{"formula": "Mo(110) surface with a 1/2 ML (2×1) oxygen overlayer in threefold sites", "case": "N atom (in N2; bonded to N, and to Mo of the surface) of reacted N2O (split into N2 (on Mo) and O (on Mo)), adsorption density 0.89 nm⁻²", "xc": "r2SCAN+rVV10", "remark": "other products may be lower", "d_N-N [Å]": 1.11, "r(N_ads–Mo_surf) [Å]": 2.15, "z coordinate relative to the highest non-hydrogen atom of the slab without adsorbate [Å]": 1.0}
{"formula": "Al", "sg": "Fm-3m", "case": "Mn–Mn solute pair (both atoms on Al lattice sites), 108-site supercell, 2.86 Å apart, on lattice sites 2.82 Å apart, sharing 4 host neighbours, parallel moments", "xc": "r2SCAN", "remark": "not checked against measurements", "energy of another magnetic state above this one (with antiparallel moments) [eV]": 0.028}